Calculated properties

Formula & Space group & Case & observed & Functional & Result \\
\hline
TaReS4 & P-6m2, no. 187 & - & - & PBE+D3(BJ) & density 7.678 g/cm³; mean distance to the nearest neighbour 2.425 Å; lattice constant a 3.260 Å; lattice constant c 11.64 Å; mean distance from the Re site to its 6 nearest neighbours 2.393 Å \\
indium(II) sulfide & C2/m, no. 12 & under 1.5 GPa pressure & InS (Pnnm) at ambient pressure: density 5.18 g/cm³ & PBE+D3(BJ) & density 5.691 g/cm³; mean distance to the nearest neighbour 2.523 Å; shortest distance from In to another atom 2.523 Å \\
ScInBN3 & P-3m1 & - & - & DFT (r2SCAN) & density 4.593 g/cm³; lattice constant a 3.713 Å; lattice constant c 12.88 Å; mean distance from the In site to its 5 nearest neighbours 2.366 Å \\
HfSSe & P3m1, no. 156 & - & - & PBE+D3(BJ) & density 6.979 g/cm³; mean distance to the nearest neighbour 2.583 Å; lattice constant a 3.661 Å; lattice constant c 5.934 Å; mean distance from the Hf site to its 6 nearest neighbours 2.605 Å \\
ordered ZnS0.875Se0.125 & Fmm2, no. 42 & - & - & rev-vdW-DF2 & density 4.514 g/cm³; mean distance to the nearest neighbour 2.435 Å; lattice constant a 7.015 Å; lattice constant b 7.055 Å; lattice constant c 24.57 Å; mean distance from the Zn site to its 5 nearest neighbours 2.508 Å \\
BaLaAlO4 & I4mm, no. 107 & - & - & DFT (r2SCAN) & density 6.424 g/cm³; mean distance to the nearest neighbour 2.129 Å; lattice constant a 3.848 Å; lattice constant c 12.82 Å; mean distance from the Ba site to its 9 nearest neighbours 2.726 Å \\
BaSrMgReO6 & F-43m, no. 216 & -1.5% strain applied along the [001] axis & - & DFT (PBE) & density 6.732 g/cm³; mean distance to the nearest neighbour 2.133 Å; shortest distance from Mg to its first shell of neighbours 2.049 Å; longest distance from Mg to its first shell of neighbours 2.108 Å; mean transverse strain 0.459 % \\
rocksalt germanium(II) selenide & Fm-3m, no. 225 & - & a = 5.73 Å (high-temperature cubic B1); GeSe (Pnma): density 5.6 g/cm³ & rev-vdW-DF2 & density 5.615 g/cm³; mean distance to the nearest neighbour 2.820 Å; lattice constant a 5.639 Å; shortest distance from Ge to another atom 2.820 Å \\
Co2PGe & P-6m2, no. 187 & - & - & DFT (PBEsol) & density 7.469 g/cm³; mean distance to the nearest neighbour 2.296 Å; lattice constant a 3.379 Å; lattice constant c 4.979 Å; mean distance from the Ge site to its 6 nearest neighbours 2.354 Å \\
VSiC2 & P3m1, no. 156 & collinear AFM, moments changing sign from one (10-11) plane to the next & - & DFT (PBE) & density 3.849 g/cm³; mean distance to the nearest neighbour 1.914 Å \\
Ca2BiNbO6 & Amm2, no. 38 & - & - & DFT (r2SCAN) & density 3.778 g/cm³; mean distance to the nearest neighbour 2.001 Å; lattice constant a 7.421 Å; lattice constant b 5.958 Å; lattice constant c 9.504 Å; mean distance from the Ca site to its 3 nearest neighbours 2.319 Å \\
high quartz (silicon(IV) oxide) & - & - & density 2.53 g/cm³ (β-quartz, high-temperature form), a = 5, c = 5.46 Å (high-temperature quartz, high-temperature phase, above 573 C) & DFT (PBEsol) & density 2.409 g/cm³; mean distance to the nearest neighbour 1.615 Å; lattice constant a 5.080 Å; lattice constant c 5.559 Å; shortest distance from Si to another atom 1.615 Å \\
dipotassium hexabromoosmate & Fm-3m, no. 225 & -2% strain applied along the [001] axis & - & DFT (PBEsol) & density 4.691 g/cm³; mean distance to the nearest neighbour 2.722 Å; shortest distance from Br to its first shell of neighbours 2.470 Å; longest distance from Br to its first shell of neighbours 2.477 Å; mean transverse strain 0.805 % \\
defect chalcopyrite zinc gallium sulfide & - & - & density 3.8 g/cm³ (defect chalcopyrite, structure uncertain), a = 5.274, c = 10.44 Å (defect chalcopyrite, 298 K, structure uncertain) & DFT (PBEsol) & density 3.880 g/cm³; mean distance to the nearest neighbour 2.290 Å; lattice constant a 5.255 Å; lattice constant c 10.32 Å; mean distance from the S site to its 3 nearest neighbours 2.299 Å \\
ZrGe3O8 & P2/m & - & - & DFT (PBE) & density 5.719 g/cm³; mean distance to the nearest neighbour 1.942 Å; lattice constant a 4.586 Å; lattice constant b 3.002 Å; lattice constant c 9.219 Å; β of the conventional cell 90.35 ° \\
Ge2NI & Pmn2_1, no. 31 & - & - & rev-vdW-DF2 & density 5.511 g/cm³; mean distance to the nearest neighbour 2.209 Å; lattice constant a 3.637 Å; lattice constant b 11.29 Å; lattice constant c 4.201 Å; mean distance from the I site to its 2 nearest neighbours 2.853 Å \\